DFT (r2SCAN) gives NH4B3O5 in C2/c an electrons per atom (filled shells, O 2p) of 4.9 and a band centre from the valence band top (filled shells, O 2p) of -3.22 eV.
r2SCAN+rVV10 predicts that C6H14I4N2O2Zn in P-1 has an electrons per atom (filled shells, C 2p) of 2.8, a band centre from the valence band top (filled shells, C 2p) of -5.33 eV, an electrons per atom (filled shells, O 2p) of 5.0, a band centre from the valence band top (filled shells, O 2p) of -5.25 eV, an electrons per atom (filled shells, I 5p) of 5.6 and a band centre from the valence band top (filled shells, I 5p) of -1.00 eV.